Simulation summary

## Ru (0001), bare, reaction Ru(PhEt)(Et-chd) → Ru(PhEt)* + Et-chd* (Ru(PhEt)(Et-chd) = (1-ethyl-1,4-cyclohexadiene)(ethylbenzene)ruthenium) at a full inhibitor layer of ethanol (bound by EtOH → C2H5O* + ½ H2; 5.7 per nm²), 1.57 nm² cell, gas at 10 Pa
transition-state theory on r²SCAN+rVV10 results
remark: not checked against measurements; from a constrained structure, not a true saddle; the inhibitors move aside, over an unknown barrier; with estimated vibrations
log₁₀ of the Arrhenius prefactor for the surface reaction starting from the adsorbed state, in s⁻¹, at 250 °C: 15.0
log k (base 10, k in s⁻¹) for the surface reaction from the adsorbed state at 250 °C: -31.8

## Co (0001), bare, reaction [C2H3O2]* + Ru(tmm)(CO)3 → [C2H3O2]Ru(tmm)(CO)2* + CO (Ru(tmm)(CO)3 = tricarbonyl(trimethylenemethane)ruthenium) at a full inhibitor layer of acetic acid (bound by AcOH → C2H3O2* + ½ H2; 6.8 per nm²), less one molecule per cell,, 1.47 nm² cell, gas at 10 Pa
transition-state theory on r²SCAN+rVV10 results
remark: not checked against measurements; an upper limit; from a constrained structure, not a true saddle; the true top may be higher; with estimated vibrations
log₁₀ of the Arrhenius prefactor for the surface reaction starting from the adsorbed state, in s⁻¹, at 250 °C: 12.2
log k (base 10, k in s⁻¹) for the surface reaction from the adsorbed state at 250 °C: -4.9